We ran HSE06 on PtNi<sub>2</sub>Ag<sub>3</sub>O<sub>6</sub> (010) [C2/m] (13.5 Å thick layer) and found that its work function is 5.9 eV.
When the (11-20) surface of SrYAu2Zn2 [P-3m1] (4.5 Å film) is calculated with vdW-DF2 (remark: doubtful: it includes the strain energy of another functional's geometry), the surface energy is 0.7 J/m2.
We ran PBEsol on Ga<sub>2</sub>Al<sub>2</sub>NP<sub>3</sub> [R3m] and found that its shear modulus (Hill average) is 49.24 GPa, its Young's modulus (Hill average) is 126.5 GPa, its elastic constant C11 is 162.2 GPa, its elastic constant C12 is 69.33 GPa, its elastic constant C13 is 52.75 GPa and its elastic constant C33 is 211.2 GPa.
When V<sub>4</sub>W<sub>5</sub> (100) [I4/mmm] (9.2 Å thick layer) is calculated with r²SCAN, the magnetic moment is 0.5 μB/atom.
We ran PET-OMat-S (machine-learned potential) on ZrCoGe [P4/nmm] and found that its formation energy is -0.7 eV/atom.
When LaY<sub>2</sub>Fe<sub>2</sub>Ni<sub>7</sub> [C2] is calculated with MACE-MPA-0 (machine-learned potential), the shear modulus (Hill average) is 49.71 GPa, the Young's modulus (Hill average) is 130.1 GPa, the highest zone-centre vibration of the computed cell is 248.0 cm⁻¹, the energy of mixing from LaY2Ni9 and LaY2Fe9 in the R-3m structure is 21.31 meV/atom, the Poisson's ratio (Hill average) is 0.309 and the longitudinal speed of sound in a polycrystal is 4.834 km/s.
When ScW (001) [P4/nmm] (7.5 Å thick layer) is calculated with HSE06 (remark: doubtful: it includes the strain energy of another functional's geometry), the surface energy is 0.8 J/m2.
We ran r²SCAN on Pb<sub>5</sub>SnS<sub>6</sub> [C2/m] and found that its lattice constant a is 7.287 Å, its lattice constant b is 12.62 Å and its lattice constant c is 7.286 Å.
When VIr<sub>3</sub>In<sub>2</sub> [P4/mmm] is calculated with PET-MAD-S 1.6 (machine-learned potential), the volume is 16 Å³/atom.
We ran HISS on a (001) film of Cu2Al (about 11 Å thick, with Sn for the outermost Al) and found that its calculated band gap is 0.0 eV.
We ran r²SCAN on a film with its surfaces parallel to the (100) planes of CsHSe (thickness ≈ 10 Å, indices referred to the ordered cell, Rb substituted for the outermost Cs) and found that its calculated smallest direct gap is 3.052 eV.
We ran r2SCAN+SOC on Mg<sub>4</sub>PtPdGe<sub>2</sub> (11-20) [P-6m2] (8.8 Å thick layer) and found that its work function is 4.1 eV.
We ran PBEsol on a Se substitutional on Cl in TlSnCl<sub>3</sub> [R3c] (site fraction 1/18) and found that its mean distance from the doped site to its nearest neighbour is 2.717 Å and its change in volume per atom is -1.599 %.
We ran r2SCAN+rVV10 on a Re substitutional on Ta in θ-TaN [P-6m2] (site fraction 1/18) and found that its substitution energy is 3.8 eV.
When Nb<sub>5</sub>W<sub>4</sub>Al [P4/mmm] is calculated with r²SCAN, the lattice constant a is 3.271 Å and the lattice constant c is 15.72 Å.
We ran BEEF-vdW on MgMn<sub>2</sub>Rh<sub>3</sub> [P4/mmm] and found that its density of states within about 0.2 eV of the Fermi level is 0.916 states/eV per atom, its spin polarisation near the Fermi level is 65.93 % and its largest spin moment on one atom is 3.428 μB.
When Mg<sub>2</sub>SeTe (10-10) [R-3m] (10.4 Å thick layer) is calculated with HSE06, the mean distance to the nearest neighbour is 2.633 Å, the distance between the film's outermost nuclei is 9.631 Å and the shortest distance between two atoms is 2.455 Å.
We ran HSE06 on Pb<sub>4</sub>Zr<sub>3</sub>TiO<sub>12</sub> [Cm] and found that its formation energy is -2.5 eV/atom.
We ran PBEsol+SOC on V<sub>3</sub>Cr<sub>3</sub>Pd<sub>2</sub> [R32] and found that its magnetic moment is 0.3 μB/atom.
We ran vdW-DF2 on In<sub>3</sub>AlN<sub>3</sub>P (11-20) [P3m1] (3.5 Å thick layer) and found that its calculated smallest direct gap is 1.636 eV.
When HfMoSi<sub>4</sub> (110) [P4/mmm] (9.1 Å thick layer) is calculated with WC, the work function is 4.2 eV.
When a Hf substitutional on Sr in BaSrRhGe [R3m] (site fraction 1/7) is calculated with PET-OMat-S (machine-learned potential), the substitution energy is 0.7 eV.
We ran HSE06 on a neutral Sc vacancy in BaScAsO5 [C2/c] (32-atom cell) and found that its calculated widest gap near the Fermi level is 2.407 eV, its calculated gap between filled and empty levels is 0.546 eV, its net spin moment of the cell is 3 μB and its largest spin moment on one atom is 0.825 μB.
We ran r2SCAN+rVV10 on CrTi<sub>3</sub>TaC<sub>5</sub> [R3m] and found that its density of states within about 0.4 eV of the Fermi level is 0.287 states/eV per atom, its spin polarisation near the Fermi level is 39.53 % and its largest spin moment on one atom is 2.118 μB.
When a La substitutional on Ca (9-fold site) in Ca<sub>5</sub>Cu<sub>2</sub>Cd [Fmmm] (site fraction 1/20) is calculated with SevenNet-l3i5 (machine-learned potential), the substitution energy is 0.0 eV.
We ran LDA on a Fe substitutional on P in wurtzite-derived Mg<sub>2</sub>PN<sub>3</sub> (site fraction 1/6) (remark: doubtful: it includes the strain energy of another functional's geometry) and found that its substitution energy is 4.0 eV.
We ran HSE06 on Br substituting for Cl (site 1 of 2) in CuGaCl2I2 [P1] (1 in 12) and found that its calculated widest gap near the Fermi level is 3.546 eV and its calculated gap between filled and empty levels is 3.546 eV.
When CsSrCl<sub>3</sub> [P4/mbm] is calculated with r²SCAN, the elastic constant C44 is 8.09 GPa, the Poisson's ratio (Hill average) is 0.302, the longitudinal speed of sound in a polycrystal is 3.459 km/s, the transverse speed of sound in a polycrystal is 1.843 km/s and the elastic Debye temperature is 186.5 K.
When an Al substitutional on Co (next to 6 Co, 3 Cu and 3 Ni) in Co<sub>4</sub>NiCu [R3] (site fraction 1/16) is calculated with HSE06 (remark: doubtful: the cell isn't fully relaxed), the density of states within about 0.4 eV of the Fermi level is 0.222 states/eV per atom, the spin polarisation near the Fermi level is 13.13 %, the net spin moment of the cell is 33.99 μB and the largest spin moment on one atom is 2.229 μB.
When an Al substitutional on In in Y<sub>2</sub>ScInN<sub>4</sub> [Pmm2] (site fraction 1/4) is calculated with r²SCAN, the lattice constant a is 3.327 Å, the lattice constant b is 4.768 Å, the lattice constant c is 6.612 Å, the mean distance from the doped site to its 6 nearest neighbours is 2.234 Å and the change in volume per atom is -1.803 %.
When Zr<sub>5</sub>Pb<sub>3</sub> [P6<sub>3</sub>/mcm] is calculated with v2-sregTM, the density of states within about 0.4 eV of the Fermi level is 0.706 states/eV per atom.
When a neutral Se-on-Sn antisite (next to 4 S and 2 Se) in VSn3S6Se2 [Cm] (24-atom cell) is calculated with CAM-B3LYP, the calculated widest gap near the Fermi level is 3.675 eV, the calculated gap between filled and empty levels is 3.675 eV, the net spin moment of the cell is 2 μB and the largest spin moment on one atom is 1.845 μB.